First-principles data

GaAl2N3 in I-4m2 by GGA-PBEsol -> G_VRH 114.3 GPa, Hill-averaged Young's modulus 287.5 GPa, C11 390.5 GPa, C12 49.34 GPa, C13 155.5 GPa